Cu₂Na₃P₂Rb [Pm, monoclinic] | r2SCAN | average Bader volume of Rb: 26.1 Å³ | average Bader volume of Na: 10.8 Å³ | average Bader volume of Cu: 21.1 Å³ | average Bader volume of P: 38.3 Å³
IrPtAl2 [P4/mmm] | r2SCAN | average Bader volume of Pt: 23.1 Å³ | average Bader volume of Ir: 23.6 Å³ | average Bader volume of Al: 4.5 Å³
O₇P₂PbZn [P2₁/c, monoclinic] | r2SCAN | average Bader volume of Pb: 20.9 Å³ | average Bader volume of Zn: 10.0 Å³ | average Bader volume of P: 2.8 Å³ | average Bader volume of O: 15.0 Å³
Au₂HfZn [P6₃/mmc, hexagonal] | r2SCAN | average Bader volume of Hf: 14.3 Å³ | average Bader volume of Au: 22.2 Å³ | average Bader volume of Zn: 13.5 Å³
Ba₅I₅Rh [C2/m, monoclinic] | r²SCAN+rVV10 | average Bader volume of Ba: 31.0 Å³ | average Bader volume of Rh: 47.7 Å³ | average Bader volume of I: 56.2 Å³
Rb₂Sc₂Te₆U [C2/m, monoclinic] | r²SCAN+rVV10 | average Bader volume of Rb: 30.4 Å³ | average Bader volume of Sc: 12.0 Å³ | average Bader volume of U: 22.6 Å³ | average Bader volume of Te: 47.9 Å³
BaCuBi [P-6m2] | r²SCAN+rVV10 | average Bader volume of Ba: 29.1 Å³ | average Bader volume of Cu: 22.3 Å³ | average Bader volume of Bi: 39.5 Å³
Al₃C₃Nb₄Zr₂ [C2/c, monoclinic] | r2SCAN | average Bader volume of Zr: 14.9 Å³ | average Bader volume of Nb: 14.8 Å³ | average Bader volume of Al: 19.6 Å³ | average Bader volume of C: 11.9 Å³
Ca₂Pt₄Sn₃Zn [P4̄m2, tetragonal] | r2SCAN | average Bader volume of Ca: 14.5 Å³ | average Bader volume of Pt: 26.7 Å³ | average Bader volume of Zn: 14.8 Å³ | average Bader volume of Sn: 20.7 Å³
Ir₆MnRu₅ [Cmmm, orthorhombic] | r2SCAN | average Bader volume of Mn: 9.5 Å³ | average Bader volume of Ru: 12.9 Å³ | average Bader volume of Ir: 15.4 Å³
Ge₂MgSr₃ [Ibam, orthorhombic] | r2SCAN | average Bader volume of Sr: 23.7 Å³ | average Bader volume of Mg: 8.6 Å³ | average Bader volume of Ge: 54.5 Å³
BrIRbTl [P4/mmm, tetragonal] | r²SCAN+rVV10 | average Bader volume of Rb: 28.6 Å³ | average Bader volume of Tl: 36.2 Å³ | average Bader volume of I: 55.5 Å³ | average Bader volume of Br: 46.6 Å³
triarsenic acid [P1̄, triclinic] | r²SCAN+rVV10 | average Bader volume of H: 1.5 Å³ | average Bader volume of As: 6.8 Å³ | average Bader volume of O: 15.0 Å³
BaPRh [Cmce, orthorhombic] | r2SCAN | average Bader volume of Ba: 27.5 Å³ | average Bader volume of Rh: 23.1 Å³ | average Bader volume of P: 23.2 Å³
Ba₄Cu₃O₉Y [Pm3̄n, cubic] | r2SCAN | average Bader volume of Ba: 23.2 Å³ | average Bader volume of Y: 11.4 Å³ | average Bader volume of Cu: 12.9 Å³ | average Bader volume of O: 13.3 Å³
GeNbSc [I4/mmm, tetragonal] | r2SCAN | average Bader volume of Sc: 12.1 Å³ | average Bader volume of Nb: 17.5 Å³ | average Bader volume of Ge: 27.0 Å³